Calculated properties

formula; theory; remark; minimum energy thermochemically required for the reaction at 0 K [eV]
gas-phase ion-pair formation e⁻ + BCl2(OiPr) → BCl2⁻ + OiPr⁺ (rearranged) + e⁻; CCSD(T)//ωB97X-D3(BJ); not checked against measurements; 10.19